- Pt (111), bare, reaction Ru(tmm)(CO)3 → Ru(tmm)(CO)2* + CO* (Ru(tmm)(CO)3 = tricarbonyl(trimethylenemethane)ruthenium) at a full inhibitor layer of ethanol (bound by EtOH → C2H5O* + ½ H2; 4.2 per nm²), A = 1.67 nm², P = 10 Pa: transition-state theory on r2SCAN+rVV10 (remark: not checked against measurements; from a constrained structure, not a true saddle; the reference layer relaxed to a lower form; the top may be a constrained point on the way into the layer; with estimated vibrations) log10 of the prefactor of the reaction from the adsorbed state in s⁻¹ (250 °C) 11.8, log10 of the rate constant of the reaction from the adsorbed state in s⁻¹ (250 °C) -3.9
- clean TiN(100), reaction Ru(dmbd)(CO)3 → Ru(dmbd)(CO)2* + CO* (Ru(dmbd)(CO)3 = tricarbonyl(2,3-dimethylbutadiene)ruthenium) at a full inhibitor layer of butylphosphonic acid (bound by BuPO3H2 → PC4H10O3* + ½ H2; 5.6 per nm²), A = 1.78 nm², P = 10 Pa: transition-state theory on r2SCAN+rVV10 (remark: not checked against measurements; a surface atom is drawn up, over an unknown barrier; from a constrained structure, not a true saddle; its electronic state is in doubt; with estimated vibrations) log10 of the prefactor of the reaction from the adsorbed state in s⁻¹ (250 °C) 11.8, log10 of the rate constant of the reaction from the adsorbed state in s⁻¹ (250 °C) -91.7
- amorphous Al2O3 with 7.2 OH per nm², reaction benzotriazole → C6H4N3* + H* (by N-H scission), 1.11 nm² cell, gas at 10 Pa: transition-state theory on r2SCAN+rVV10 (remark: this method missed its lab check on sticking probabilities; a higher saddle may lie on the way; includes a surface proton's move; one patch of a glass that a learned potential made; other bonds change too; the slab has a lower form; with estimated vibrations) log10 of the prefactor of the reaction from the adsorbed state in s⁻¹ (250 °C) 12.3, log10 of the rate constant of the reaction from the adsorbed state in s⁻¹ (250 °C) 7.7
- amorphous SiO2 with 4.1 OH per nm², reaction O-[C3H9Si]* + Ru(dmpd)2 → O-Ru(dmpd)* + [C3H9Si]dmpd (Ru(dmpd)2 = bis(2,4-dimethylpentadienyl)ruthenium) at a full inhibitor layer of (dimethylamino)trimethylsilane (bound by SiMe3(NMe2) + H* → SiC3H9* + C2H7N; 2.8 per nm²), 1.45 nm² cell, gas at 10 Pa: transition-state theory on r2SCAN+rVV10 (remark: not checked against measurements; from a constrained structure, not a true saddle; one patch of a glass that a learned potential made; the slab has a lower form; with estimated vibrations) log10 of the prefactor of the reaction from the adsorbed state in s⁻¹ (250 °C) 13.5, log10 of the rate constant of the reaction from the adsorbed state in s⁻¹ (250 °C) -31.7
- Si0.5Ge0.5(100)-(2×1), with one H on each dimer atom, reaction Ge-H* + SiH2Cl2 → Ge-SiH2Cl* + HCl, 1.22 nm² cell, gas at 10 Pa: transition-state theory on r2SCAN+rVV10 (remark: this method missed its lab check on sticking probabilities; one random arrangement of the alloy; with estimated vibrations) log10 of the prefactor of the reaction from the adsorbed state in s⁻¹ (250 °C) 12.3, log10 of the rate constant of the reaction from the adsorbed state in s⁻¹ (250 °C) -3.6
- a-HfO2 with an OH site density of 6.7 sites/nm², reaction O-H* + HfCl4 → O-HfCl3* + HCl at a full inhibitor layer of ethanol (bound by EtOH + OH* → C2H5O* + H2O; 5.9 per nm²), A = 1.19 nm², P = 10 Pa: transition-state theory on r2SCAN+rVV10 (remark: not checked against measurements; one patch of a glass that a learned potential made; with estimated vibrations) log10 of the prefactor of the reaction from the adsorbed state in s⁻¹ (250 °C) 11.4, log10 of the rate constant of the reaction from the adsorbed state in s⁻¹ (250 °C) -0.4
- a-TiO2 with an OH site density of 4.1 sites/nm², reaction O-H* + MoCl5 → O-MoCl4* + HCl at a full inhibitor layer of aniline (bound by aniline + OH* → C6H6N* + H2O; 2.7 per nm²), less one molecule per cell,, A = 1.46 nm², P = 10 Pa: transition-state theory on r2SCAN+rVV10 (remark: not checked against measurements; from a constrained structure, not a true saddle; one patch of a glass that a learned potential made; the products lie above the transition state; with estimated vibrations) log10 of the prefactor of the reaction from the adsorbed state in s⁻¹ (400 °C) 13.2, log10 of the rate constant of the reaction from the adsorbed state in s⁻¹ (400 °C) 9.1
- Ru (0001), bare, reaction C5H7O2* + H2 → Hacac + H* at a full inhibitor layer of acetylacetone (enol) (bound by Hacac → C5H7O2* + ½ H2; 2.5 per nm²), A = 1.57 nm², P = 10 Pa: transition-state theory on r2SCAN+rVV10 (remark: this method missed its lab check on layers' densities and losses; the adsorbed molecule has a nearly broken bond; with estimated vibrations) log10 of the prefactor of the reaction from the adsorbed state in s⁻¹ (250 °C) 12.4, log10 of the rate constant of the reaction from the adsorbed state in s⁻¹ (250 °C) 9.4
- Mo (110), bare, reaction Ru(tmm)(CO)3 → Ru(tmm)(CO)2* + CO* (Ru(tmm)(CO)3 = tricarbonyl(trimethylenemethane)ruthenium) at a full inhibitor layer of butylphosphonic acid (bound by BuPO3H2 → PC4H10O3* + ½ H2; 5.9 per nm²), less one molecule per cell,, A = 1.54 nm², P = 10 Pa: transition-state theory on r2SCAN+rVV10 (remark: not checked against measurements; a structure isn't fully relaxed; from a constrained structure, not a true saddle; the inhibitors move aside, over an unknown barrier; the reference layer relaxed to a lower form; with estimated vibrations) log10 of the prefactor of the reaction from the adsorbed state in s⁻¹ (250 °C) 10.8, log10 of the rate constant of the reaction from the adsorbed state in s⁻¹ (250 °C) -54.2
- amorphous Si3N4 film surface with NH2 and NH site densities of 4.3 and 4.3 nm⁻², respectively, reaction N-H* + HfCl4 → N-HfCl3* + HCl at a full inhibitor layer of HCOOH (bound by HCOOH + NH2* → CHO2* + NH3; 4.3 per nm²), less one molecule per cell,, A = 1.16 nm², P = 10 Pa: transition-state theory on r2SCAN+rVV10 (remark: not checked against measurements; its edge-sharing tetrahedra may be unusually reactive; one patch of a glass that a learned potential made; the slab has a lower form; with estimated vibrations) log10 of the prefactor of the reaction from the adsorbed state in s⁻¹ (250 °C) 13.1, log10 of the rate constant of the reaction from the adsorbed state in s⁻¹ (250 °C) -1.8
- bare Cu(111), reaction [C4H9S]* + SiH3(NiPr2) → NiPr2* + [C4H9S]SiH3 (SiH3(NiPr2) = (diisopropylamino)silane) at a full inhibitor layer of butanethiol (bound by BuSH → C4H9S* + ½ H2; 6.1 per nm²), less one molecule per cell,, 1.48 nm² cell, gas at 10 Pa: transition-state theory on r2SCAN+rVV10 (remark: not checked against measurements; a surface atom is drawn up, over an unknown barrier; from a constrained structure, not a true saddle; with estimated vibrations) log10 of the prefactor of the reaction from the adsorbed state in s⁻¹ (250 °C) 12.4, log10 of the rate constant of the reaction from the adsorbed state in s⁻¹ (250 °C) -20.4
- W (110), bare, reaction [C2H3O2]* + Zr(NMe2)4 → NMe2* + [C2H3O2]Zr(NMe2)3* (Zr(NMe2)4 = tetrakis(dimethylamido)zirconium) at a full inhibitor layer of acetic acid (bound by AcOH → C2H3O2* + ½ H2; 7.4 per nm²), less one molecule per cell,, A = 1.48 nm², P = 10 Pa: transition-state theory on r2SCAN+rVV10 (remark: not checked against measurements; from a constrained structure, not a true saddle; with estimated vibrations) log10 of the prefactor of the reaction from the adsorbed state in s⁻¹ (250 °C) 8.0, log10 of the rate constant of the reaction from the adsorbed state in s⁻¹ (250 °C) -37.6